First-principles data

| compound | symmetry | theory | distance to the next valence band [eV] |
|---|---|---|---|
| TlInI<sub>2</sub> | No. 38 | r2SCAN+rVV10 | 0.88 |
| Ba<sub>4</sub>ScWReO<sub>12</sub> | No. 160 | r²SCAN | 0.00 |
| Ca<sub>3</sub>Pm<sub>2</sub>UN<sub>6</sub> | No. 12 | r²SCAN | 0.09 |
| AgHg<sub>2</sub>GaTe<sub>4</sub> | No. 121 | r2SCAN+rVV10 | 0.00 |
| SrB2Se6 | Cmc21 | r2SCAN+rVV10 | 0.00 |
| Ba<sub>11</sub>Nb<sub>6</sub>S<sub>28</sub> | No. 1 | r2SCAN+rVV10 | 0.05 |
| AgIrS<sub>2</sub> | No. 194 | r²SCAN | 0.17 |
| NH<sub>4</sub>H<sub>2</sub>PO<sub>2</sub> | No. 67 | r2SCAN+rVV10 | 0.22 |